DFT results

Within DFT (PBEsol), InGa<sub>4</sub>AlP<sub>6</sub> (space group Cm) (+1% (100) biaxial strain) is found to have a lattice constant a of 20.10 Å, a lattice constant b of 3.924 Å, a lattice constant c of 6.467 Å, a density of 3.949 g/cm³, a mean distance to the nearest neighbour of 2.373 Å and a shortest distance from Ga to its first shell of neighbours of 2.332 Å. Ca<sub>2</sub>Mn<sub>3</sub>O<sub>5</sub> (space group Cmmm) was studied in PBE+U, where its lattice constant a equals 4.089 Å, its lattice constant b equals 20.26 Å and its lattice constant c equals 3.270 Å. Na<sub>4</sub>Ti<sub>3</sub>NiO<sub>8</sub> (space group R-3m) was studied in PBE+U, where its lattice constant a equals 6.062 Å and its lattice constant c equals 16.36 Å. Within DFT (PBEsol), RuNiSi<sub>4</sub> (space group R-3m) (at 2 gigapascals) is found to have a lattice constant a of 3.847 Å, a lattice constant c of 19.38 Å, a density of 5.456 g/cm³ and a mean distance to the nearest neighbour of 2.345 Å. ZrSn<sub>3</sub>C<sub>4</sub> (space group P-43m) was studied in DFT (PBEsol), where its lattice constant a equals 5.046 Å, its density equals 6.402 g/cm³, its mean distance to the nearest neighbour equals 2.182 Å, its shortest distance from C to its first shell of neighbours equals 2.179 Å and its longest distance from C to its first shell of neighbours equals 2.187 Å. CoNi<sub>3</sub>Si<sub>8</sub> (space group P4/mmm) was studied in DFT (PBE), where its lattice constant a equals 3.834 Å, its lattice constant c equals 10.78 Å, its density equals 4.818 g/cm³ and its mean distance to the nearest neighbour equals 2.329 Å. Ti2Zr2MoC5 (space group R3m) (-1.5% biaxial strain in the (0001) plane) was studied in DFT (PBEsol), where its lattice constant a equals 3.099 Å, its lattice constant c equals 38.95 Å, its density equals 6.679 g/cm³, its mean distance to the nearest neighbour equals 2.186 Å, its shortest distance from Ti to its first shell of neighbours equals 2.160 Å and its longest distance from Ti to its first shell of neighbours equals 2.175 Å. Within DFT (PBEsol), Co<sub>3</sub>Pt<sub>2</sub>Ni<sub>3</sub> (space group P-4m2) (+2% (001) biaxial strain) is found to have a lattice constant a of 3.684 Å, a lattice constant c of 7.004 Å, a density of 12.98 g/cm³, a mean distance to the nearest neighbour of 2.535 Å, a shortest distance from Co to its first shell of neighbours of 2.529 Å and a longest distance from Co to its first shell of neighbours of 2.605 Å.